formula	symmetry	case	method	remark	result
In-Ga-Zn oxide (amorphous, 5:1:6 metal atomic ratio)	-	O atom (bonded to 2 In and 3 Zn; to 2 In and 2 Zn without the defect; 3.98 Å from the defect) at an O vacancy holding two H (charge +2; as one H on metal and a hydroxyl; the missing O was bonded to 1 In and 3 Zn; nearest metals Zn at 1.8 Å, In at 2.0 Å, Zn at 2.4 Å, Zn at 2.4 Å and In at 3.6 Å)	r2SCAN	such values missed their lab check; a learned potential made the glass; includes a lasting rearrangement of the glass	NQCC C_Q for ¹⁷O -2.88 MHz; quadrupolar asymmetry 0.88
amorphous SiO2 with 4.1 OH per nm²	-	reaction O-[C3H9Si]* + Hf(NO3)4 → O-Hf(NO3)3* + [C3H9Si]NO3 at a full inhibitor layer of (dimethylamino)trimethylsilane (bound by SiMe3(NMe2) + H* → SiC3H9* + C2H7N; 2.8 per nm²), less one molecule per cell,, 1.45 nm² cell, gas at 10 Pa	transition-state theory on HSE06-D3(BJ)//r²SCAN+rVV10	not checked against measurements; one patch of a glass that a learned potential made; the slab has a lower form; with estimated vibrations	log10 of the site-normalized net reaction rate in s⁻¹ at 150 °C, with competing channels neglected -18.9; log10 of the site-normalized net reaction rate in s⁻¹ at 250 °C, with competing channels neglected -15.9; log10 of the site-normalized net reaction rate in s⁻¹ at 350 °C, with competing channels neglected -13.8
gaseous TiF2(NH2)	-	name: amidodifluorotitanium	ωB97X-D3(BJ)	-	center-to-ligand Ti-F separation 1.789 Å; Ti–N separation 1.890 Å; F-Ti-F bond angle 125 deg; smallest fluorine–titanium–nitrogen angle 117 deg; widest angle at titanium between Ti–F and Ti–N bonds 118 deg
Br-covered RuAl(110) at a coverage of 12.0 Br atoms/nm², starting from the clean surface	-	1.00 nm² surface cell	r²SCAN+rVV10	a rebuilt layer, which a real surface needn't reach; from a provisional projection; r2SCAN+rVV10's magnetism here may be an artefact	initial mean ICOHP of intact Ru–Al backbonds, surface Ru later bonded to 2 added Br -1.93 eV; avg. ICOHP (Ru–Al back bonds, intact), after modification, surface Ru bound to 2 added Br -1.76 eV
formation of [ScF4(H2O)2]⁻ from [ScF3(H2O)3] and F⁻ in water with release of H2O	-	-	ωB97M-V/SMD//B3LYP-D4 with no outer waters	this method missed its lab check; the method's mean absolute error on like measurements is 8.1 log units	log10 of the association constant at 25 °C 14.7; standard Gibbs energy of reaction (Δ_rG°) at 25 °C -84.1 kJ/mol
gaseous [V(NHMe)4]2	-	-	ωB97M-V//PBE0-D3(BJ)	spin-contaminated; a ground state's spin is unsure	triplet energy relative to the singlet state 0.5 kJ/mol
unsupported (001) thin film of I41/amd anatase TiO2 with a thickness of 6 metal-atom layers	-	2×2 cell, with 1 × (O replaced by 2 Cl) on each face per 57 Å² cell	PBEsol on r²SCAN+rVV10 geometries	not checked against measurements	surface formation energy (mean of both faces, relative to the crystal and free HCl and H2O at 0 K) 0.64 J m-2; formation energy of the Cl-substituted slab from the clean slab and HCl with loss of H2O, per O replaced by 2 Cl (negative if favourable) -1.622 eV; magnitude of the vacuum-level step across the film 0.00 eV
gaseous CH2=NH	-	name: methanimine	ωB97X-D3(BJ)	-	zero-point energy 1.097 eV; lowest normal-mode frequency (harmonic) 1081 cm-1; highest ν_harm 3479 cm-1
surface reaction SiH2CH3* → SiHCH3* + H* on the Si-terminated IrSi(011) surface (axes b < a < c)	-	-	rev-vdW-DF2	not checked against measurements	energy of reaction with all species adsorbed separately -0.27 eV
carbon (C)	#227	shear plane (001), shear direction [100], remaining stresses zero	r2SCAN	past the first instability in r2SCAN	true stress in shear at 31.5% strain 133.5 GPa; true stress in shear at 35% strain 134.4 GPa; true stress in shear at 38.5% strain 132.1 GPa; true stress in shear at 42% strain 119.6 GPa
gas-phase reaction [FeBr2]2 → 2 FeBr2	-	-	r²SCAN-D4//PBE0-D3(BJ)	a ground state's spin is unsure	enthalpy change of dissociation at 298 K 160.2 kJ/mol
hydroxylated monoclinic HfO2(-111), with 2.3 terminal OH and 2.3 bridging OH per nm²	-	surface O atom (bonded to Hf, and to Si of the adsorbate; accepting an H bond from O; level with the adsorbate-free surface's top heavy atom) beside the adsorbed product of the step O-SiMe2(NMe2)* + H2O → O-SiMe2(OH)* + HNMe2 (earlier: SiMe2(NMe2)2 binds at O-H and loses NMe2 as HNMe2), coverage 0.76 per nm²	r²SCAN ΔSCF on r²SCAN+rVV10 geometries	its lab check passed, but had no case like this; the product may have lower forms	oxygen 1s ionisation energy referred to the adsorbate-free surface's vacuum level after calibration against a single measured line 535.55 eV; ΔBE(O 1s) vs. the substrate peak 0.35 eV; O 1s initial-state shift vs. the substrate line -0.37 eV; core-hole screening contribution to the O 1s BE shift relative to the substrate signal 0.72 eV
amorphous Si2N2O slab bearing NH2 (1.7 nm⁻²), OH (3.4 nm⁻²) and NH (3.4 nm⁻²)	-	reaction O-H* + Ge2H6 → O-GeH3* + GeH4, 1.18 nm² supercell	rev-vdW-DF2//r²SCAN+rVV10	not checked against measurements; its edge-sharing tetrahedra may be unusually reactive; one patch of a glass that a learned potential made; the slab has a lower form	final-state energy with products adsorbed, relative to reactants at infinite separation -0.19 eV; E(separated products) − E(separated reactants) 0.04 eV; energy of desorption of the volatile product 0.22 eV
WCl5 on O-precovered Ru(0001) (quarter monolayer, hcp hollows, 2×2 periodicity)	-	undissociated, 0.99 molecules/nm²	rev-vdW-DF2	not checked against measurements	adsorption energy, defined as E(adsorbate/surface) − E(surface) − E(free adsorbate) -3.39 eV
V_Si near the SiO2/Si(001) interface, model 3	-	Si side of interface 2, 3.3 Å in, site bound to 4 Si	HISS	one site in one model; one charge is only metastable; the defect moves or rebonds away from this site; a nearby site is lower; the same calculation in HSE06 missed its lab check	thermodynamic transition level ε(+2/+1) relative to the Si valence band maximum -0.26 eV
dissociation of adsorbed CH3OH into adsorbed CH3O and H on CO-precovered Rh(111) (6.0 CO per nm²)	-	surface cell area 1.01 nm²	optB88-vdW//rev-vdW-DF2	the same calculation in rev-vdW-DF2 missed its lab check on clean surfaces' barriers	intrinsic activation energy of the surface step, from the adsorbed reactant 1.23 eV; reverse barrier height, E_b,rev, from products at infinite separation on the surface 1.16 eV; transition-state energy relative to that on the clean surface, both referenced to the gas phase -0.07 eV
Cu + Ir system (two neutral atoms in free space)	-	lowest-energy state found, zero impact parameter, as a function of c.m. collision energy	scalar-relativistic ωB97M-V	not checked against measurements	classical turning point at 300 eV 0.870 Å; classical turning point at 1000 eV 0.656 Å; classical turning point at 3000 eV 0.4823 Å
an isolated pair of neutral Si and Cd atoms	-	lowest electronic state found, relative to the separate atoms	scalar-relativistic Hartree-Fock	not checked against measurements	pair potential V(r) at r = 0.2 Å 11884.8 eV; pair potential V(r) at r = 0.25 Å 7310.8 eV; pair potential V(r) at r = 0.3 Å 4852.7 eV; pair potential V(r) at r = 0.35 Å 3382.4 eV; pair potential V(r) at r = 0.4 Å 2383.3 eV; pair potential V(r) at r = 0.45 Å 1709.1 eV
the gas-phase dissociative ionization e⁻ + AlMe3(PMe3) → AlMe3⁺ + PMe3 + 2 e⁻	-	-	B2GP-PLYP-D3(BJ)//ωB97X-D3(BJ)	not checked against measurements	thermodynamic threshold energy at 0 K 9.80 eV
aluminium antimonide (AlSb)	-	beryllium atom occupying an aluminum lattice site	r²SCAN+rVV10 with HSE06 band edges	this method missed its lab check	max. stable charge state q 0.00 e; lower end of the stable charge-state range -1 e
SiGe (space group F-43m) doped with Al to 1.5×10²¹ cm⁻³ (6.25% substitution of Si)	-	long-range-ordered alloy, regularly spaced neutral dopants, constrained to the pristine r2SCAN cell, no SO coupling	r2SCAN	not checked against measurements	cell volume times rms matrix element of the dopant potential between valence states separated by 0.80 Å⁻¹ and lying 0.36 eV from the band edge 85 eV Å³
exchange reaction MoOCl4(g) + Si2H6(g) → MoH(O)Cl3(g) + SiH3SiH2Cl(g)	-	-	transition-state theory with Eckart tunneling on r²SCAN-D4//ωB97X-D3(BJ)	not checked against measurements; part of the path wasn't followed, so the barrier may be higher	log10 of the high-pressure-limit rate constant (cm³ molecule⁻¹ s⁻¹) at 100 °C -25.5; log10 of the high-pressure-limit rate constant (cm³ molecule⁻¹ s⁻¹) at 200 °C -23.2; log10 of the high-pressure-limit rate constant (cm³ molecule⁻¹ s⁻¹) at 300 °C -21.6; log10 of the high-pressure-limit rate constant (cm³ molecule⁻¹ s⁻¹) at 400 °C -20.5
Nb	Im-3m	Al on Nb's site next to a vacancy of Nb, in the lowest form on its migration path	r2SCAN	a rival form or path lies close; the same calculation in PBEsol missed its lab check	relaxation volume -10.5 Å^3
electron-impact ion-pair formation from gas-phase WO2(OH)2 giving WO(OH)2⁺ and O⁻	-	-	ωB97M-V//ωB97X-D3(BJ)	not checked against measurements	thermodynamic threshold energy at 0 K 13.30 eV
Rh2LaP2	#129	geometry optimized at the r²SCAN level	r²SCAN + Boltzmann transport with a constant relaxation time	this method missed its lab check on Hall coefficients for a constant mean free path; so anisotropic that a polycrystal's value can lie far from the mean	ordinary low-field Hall coefficient R_H for B ∥ a at 295 K (negative for electrons) 5.33 ×10⁻¹⁰ m³/C; normal Hall coefficient at 295 K in a weak magnetic field parallel to c (negative for n-type conduction) 3.42 ×10⁻¹⁰ m³/C; ordinary ⟨R_H⟩ (295 K, B → 0, orientation average) 4.69 ×10⁻¹⁰ m³/C
CrB-type calcium monosilicide	#63	J ∥ [001] on (110), single crystal, Fuchs-Sondheimer-type diffuse surfaces with p = 0	r²SCAN + a Boltzmann size-effect model	not checked against measurements; its bulk resistivity comes from a calculation that missed its lab check	electrical resistivity as a 5 nm thin film at 295 K 40.1 μΩ·cm; electrical resistivity as a 10 nm thin film at 295 K 32.0 μΩ·cm; electrical resistivity as a 20 nm thin film at 295 K 27.6 μΩ·cm
gas-phase ligand exchange Mo(CH2CHCH2)Cp(CO)2 + AlCl3 → Mo(CH2CHCH2)Cl(CO)2 + AlCpCl2	-	-	PBE0-D3(BJ)//ωB97X-D3(BJ)	not checked against measurements	molar reaction enthalpy Δ_rH at T = 298 K 154.8 kJ/mol
InGaZnO4 in a low-density amorphous state at 5.53 g/cm³	-	O atom (bonded to 1 In and 2 Zn; 3.30 Å from the defect) at an O vacancy holding two H (charge +2; as one H on metal and a hydroxyl; the missing O was bonded to 4 In; nearest metals In at 2.3 Å, In at 2.3 Å, In at 2.3 Å, In at 2.6 Å and Ga at 3.6 Å)	r2SCAN	such values missed their lab check; a learned potential made the glass	NQCC C_Q for ¹⁷O 4.36 MHz; quadrupolar asymmetry 0.21
gas-phase reaction MgF2 + H2O → MgF(OH) + HF	-	-	r²SCAN-D4//PBE0-D3(BJ)	not checked against measurements	ΔH(298 K) of reaction 58.0 kJ/mol
the reaction cyclo[CH(SiH2)CHCHCHCH]* → (Cp)* + SiH2* on Si-terminated NiSi2(111)	-	-	optB88-vdW//rev-vdW-DF2	not checked against measurements	energy of reaction with all species adsorbed separately 0.43 eV
dissociative electron ionisation of an isolated ZrClBr3 molecule giving neutral ZrClBr2, Br⁺ and 2 outgoing electrons	-	-	r²SCAN-D4//ωB97X-D3(BJ)	not checked against measurements	thermodynamic threshold energy at 0 K 16.10 eV
gaseous Ta(OMe)2	-	name: dimethoxotantalum	ωB97X-D3(BJ)	a ground state's spin is unsure	zero-point energy 2.282 eV